formula & space group & case & theory & remark & result & measured \\
\hline
ordered Sn0.5Ge0.5STe0.5Se0.5 & - & 2D sheet & DFT-PBEsol & - & average DOS within approximately ±0.4 eV of the Fermi level 0.238 states/eV per atom & - \\
In3Al3As2PBi3 & Cm & - & DFT-PBE & - & average volume per atom 30.8 Å³/atom & - \\
In3PAsSb & #44 & (100) facet, film 8.9 angstroms in thickness & DFT-r2SCAN & - & computed band gap E_g 0.94 eV & - \\
Mo2WS6 & - & 2D sheet & RPBE & - & IP 5.74 eV & - \\
W2V & #69 & (001) facet, film 19.5 angstroms in thickness & DFT-PBEsol & - & computed band gap E_g 0.00 eV & - \\
LiF & #225 & - & DFT-PBE & - & computed maximum gap around the Fermi energy 9.168 eV; computed energy gap between occupied and unoccupied states 9.168 eV & band gap = 13.6 eV (NaCl structure) \\
Al2InPAs2 & #119 & (100) facet, film 4.1 angstroms in thickness & DFT-PBEsol & - & IP 5.30 eV & - \\
PdCoFe & #107 & neutral Fe on the Pd site (FePd), 27 atoms per supercell & DFT-PBE & - & mean outward relaxation of the nearest neighbours around the defect -0.035 angstrom; largest displacement magnitude among host-lattice atoms 0.081 angstrom & - \\
Cr2AsPS8 & - & sheet & DFT-PBEsol & - & E_f -0.36 eV/atom & - \\
Ca2Rb4CsAs3 & #139 & - & DFT-PBE & - & K_0 18 GPa & - \\
ordered Ba3Sn0.5Si0.5O5 & #121 & - & MACE-MPA-0+D3(BJ) (machine-learned potential) & - & max. Γ phonon freq. (computed cell) 827.8 cm⁻¹ & - \\
ordered ZrIn1.5Al1.5 & #115 & neutral missing Al atom (VAl) (next to 4 Al, 4 In and 4 Zr), 32 atoms per supercell & DFT-PBE & - & average DOS within approximately ±0.4 eV of the Fermi level 0.432 states/eV per atom & - \\
ordered Sn0.5Ge0.5O2 & #65 & substitutional Al on the Ge site (AlGe), 1 out of 4 & PET-OMat-S (machine-learned potential) & - & energy of substitution -1.80 eV & - \\
La4As3N & #221 & - & DFT-PBE & - & E_f -1.27 eV/atom & - \\
CrSr3N3 & #176 & (0001) facet, film 13.1 angstroms in thickness & DFT-PBEsol & doubtful: it includes the strain energy of another functional's geometry & specific surface energy 0.72 J m⁻² & - \\
fluorite-type CuAl2 & - & (110) facet, film 8.2 angstroms in thickness & DFT-PBE & - & nearest-neighbor distance averaged over all atoms 2.517 angstrom; height difference between the highest and lowest nuclei in the film 6.255 angstrom; shortest interatomic distance d_min 2.509 angstrom & - \\
MoNbN2 & #25 & - & PBE+rVV10L & - & average DOS within approximately ±0.4 eV of the Fermi level 0.401 states/eV per atom & - \\
AlN & - & neutral missing N atom (VN) in a sheet, 32 atoms per supercell & DFT-PBEsol & - & distance between the outermost atomic planes 0.000 angstrom; mean outward relaxation of the nearest neighbours around the defect -0.117 angstrom; largest displacement magnitude among host-lattice atoms 0.117 angstrom & - \\
ordered Zr0.5Ti0.5O2 & #18 & (010) facet, film 10.3 angstroms in thickness & rigid-ion Morse (force field) & - & specific surface energy 1.93 J m⁻² & - \\
Bi5SbSeTe8 & #8 & 2D sheet, 1-layer-thick film & PBE+D3(BJ) & - & conduction band minimum below the vacuum level 4.39 eV & - \\
ordered Cs0.5K0.5F & #123 & - & WC & - & electron effective mass m* 0.48 m₀ & - \\
ordered MoS0.5Se1.5 & #156 & substitutional Nb on the Mo site (NbMo) (next to 6 Se), doped with 12.5% niobium & r2SCAN+D3(BJ) & doubtful: the moment doesn't fit the electron count, so bands are partly filled on this k-mesh & total spin moment per cell 0.688 μ_B; maximum site-projected spin moment 0.137 μ_B & - \\
Ta2NbSi6 & C222 & (001) surface, 19.7 Å film & rev-vdW-DF2 & - & average DOS within approximately ±0.2 eV of the Fermi level 0.557 states/eV per atom & - \\
ordered Mg0.25Hg0.5Zn0.25S & #25 & substitutional As on the S site (AsS) (next to 4 Hg), doped with 12.5% arsenic & DFT-PBEsol & - & a-axis length 3.974 angstrom; lattice parameter b 3.983 angstrom; unit cell dimension c 11.79 angstrom; mean distance between the dopant and its 4 nearest neighbours 2.556 angstrom; relative change in volume per atom 1.097 % & - \\